A neutral In atom on Ga's site in pristine GaAs(110) surface with −3.0% strain applied in the surface plane (1.27 nm² surface cell) was studied in rev-vdW-DF2//r2SCAN+rVV10 (remark: r2SCAN+rVV10 missed its lab check), where its segregation energy from the sixth atomic layer to the top atomic layer (negative if favourable) equals -0.27 eV, its segregation energy from the sixth atomic layer to the second atomic layer (negative if favourable) equals -0.18 eV, its segregation energy from the sixth atomic layer to the third atomic layer (negative if favourable) equals 0.00 eV and its segregation energy from the sixth atomic layer to the fourth atomic layer (negative if favourable) equals -0.02 eV.
Within PBEsol on r2SCAN geometries, silver at the niobium position in NbN (No. 187) (remark: not checked against measurements) is found to have a solution energy (against bulk Ag and bulk Nb) of 4.92 eV.
the WSi2(112) surface reaction SiH4* → SiH3* + H* (tetragonal structure, Si-terminated slab, 7.2 at./nm² of preadsorbed Si) (surface cell area 1.24 nm²) was studied in RPBE//rev-vdW-DF2 (remark: not checked against measurements; the surface itself rearranges; an adsorbed state may be short-lived), where its reaction energy (each species adsorbed separately) equals -0.78 eV.
Within r²SCAN, wurtzite CdSe, space group P6₃mc (No. 186), doped with Al at 1.39% of the Cd sites (2.4×10^20 cm^-3) (periodically arranged neutral impurities, cell dimensions from r2SCAN+rVV10 for the undoped crystal, no spin-orbit interaction) (remark: the same calculation in HSE06 missed its lab check) is found to have a calculated change in the band gap (undoped host with as many electrons in jellium) of -0.007 eV, a rise of the absorption edge (undoped host with as many electrons in jellium) of 0.900 eV, an optical effective mass (undoped host with as many electrons in jellium) of 0.260 m_e and a unscreened plasma energy (undoped host with as many electrons in jellium) of 1.14 eV.
One impact of a neutral 50 eV Ar atom on pristine molybdenum (110) surface (target at 0 K, bombarded at normal incidence, line of incidence 1.56 and 1.68 Å from two Mo atoms in the top surface plane, depth zero at the highest host atom, negative on the vacuum side) was studied in r2SCAN molecular dynamics (remark: one trajectory, not a mean), where its gain in potential energy (at 27.9 fs) equals 21.35 eV, its gain in potential energy (at 34.2 fs) equals 21.27 eV, its gain in potential energy (at 38.5 fs) equals 29.26 eV, its gain in potential energy (at 48.8 fs) equals 14.07 eV, its gain in potential energy (at 75.6 fs) equals 22.62 eV and its gain in potential energy (at 111.1 fs) equals 30.44 eV.
Bromine on a lattice site in c-Si (1 × 10²⁰ cm⁻³ defects in the +2 charge state, 1 unpaired electron each, excluding scattering by free carriers) was studied in HSE06 (partly with r2SCAN force constants) + T-matrix and Boltzmann transport (remark: the same calculation in r2SCAN missed its lab check on dopants that give free carriers; leaves out scattering by the defect's spin or reorientation; from a small supercell, whose images affect the defect strongly; rough, as an atom is too loosely held to be harmonic), where its mean phonon-defect scattering rate from the force-constant change alone (1 THz) equals 0.79 ns⁻¹, its mean phonon-defect scattering rate from the force-constant change alone (1.5 THz) equals 5.3 ns⁻¹, its mean phonon-defect scattering rate from the force-constant change alone (2 THz) equals 33 ns⁻¹, its mean phonon-defect scattering rate from the force-constant change alone (3 THz) equals 99 ns⁻¹, its mean phonon-defect scattering rate from the force-constant change alone (4 THz) equals 140 ns⁻¹ and its mean phonon-defect scattering rate from the force-constant change alone (6 THz) equals 87 ns⁻¹.
The carbon-vacancy pair (C(Si)–V(Si)) in 4H-SiC (both defect sites at hexagonal (h) Si positions, net magnetization 1 μB in charge state +1 and 0 μB in charge state 0) was studied in r²SCAN (remark: the same atoms are lower as another defect; may be a broken-symmetry spin state; the spin is unsure; from an extrapolated curve; such barriers missed their lab check, and real ones can be far lower), where its classical capture barrier from the configuration-coordinate curves (electron capture at charge +1) equals 1.29 eV and its Marcus capture barrier (hole capture at charge 0) equals 0.08 eV.
An In atom (bonded to 5 O at 2.08 to 2.22 Å) in amorphous In-Zn-O with In:Zn = 5:1 (undefected host, quenched structure no. 7) was studied in LAK on r2SCAN geometries (remark: such values missed their lab check, which had only other elements; a learned potential made the glass), where its quadrupole coupling C_Q of ¹¹⁵In equals -192 MHz.